Computed values

crystal & space group & method & remark & result \\
\hline
monoclinic Ra$_2$Ba$_2$O(O$_2$)$_3$ & #12 & G0W0@r2SCAN & - & calculated band gap by G0W0 4.80 eV \\
orthorhombic SmNiGa intermetallic & #62 & r²SCAN & 4f levels left out & calculated band gap 0.00 eV \\